Calculated properties

r²SCAN gives an O atom (bonded to 2 In and 1 Ga; 3.07 Å from the defect) at an O vacancy (charge 0; the missing O was bonded to 1 In, 1 Ga and 1 Zn; nearest metals In at 1.6 Å, Ga at 1.7 Å, Zn at 2.2 Å, Zn at 3.0 Å and Ga at 3.6 Å) in amorphous InGaZnO4 (remark: not checked against measurements; a learned potential made the glass; with the core hole its sign may differ) an O 1s XPS binding energy shift (initial-state approximation) referenced to the mean of all O sites in the defect-free film of 0.31 eV and an initial-state oxygen 1s core-electron binding energy minus that of the same atom without the defect of -0.11 eV.
GGA-PBEsol predicts that the band of the bend of OH bonded to Si (mixed with the Si-O stretch of OH bonded to Si; the 3rd highest in wavenumber of 3 such; 2 modes per cell) at the reacting site after the step O-H* + SiMe3Cl → O-SiMe3* + HCl on amorphous SiO2 surface model (OH coverage = 4.1 nm⁻²) (supercell cross-section 1.5 nm²) (remark: such values missed their lab check in r2SCAN+rVV10; one small patch, and a learned potential made the glass; the product may have lower forms) has a harmonic freq. (intensity-weighted avg.) of 911 1/cm.
HSE gives a pair made of a fluorine-for-oxygen substitution and an oxygen vacancy in monoclinic HfO2 (P2_1/c, no. 14) (charge -2, spin 1/2, on the O site with 4 Hf at a mean 2.20 Å and the O site with 3 Hf at a mean 2.08 Å, about C1 symmetry, nucleus: O with 4 Hf at 2.08 to 2.26 Å, 2.13 Å from the atom with the most spin) a smallest-magnitude principal value of the ¹⁷O hyperfine tensor of -0.68 MHz, a ¹⁷O principal hyperfine coupling constant (middle by magnitude) of -0.95 MHz, a principal component of A(¹⁷O) with the largest absolute value of -17.3 MHz and an A_iso^core(¹⁷O) of 3.29 MHz.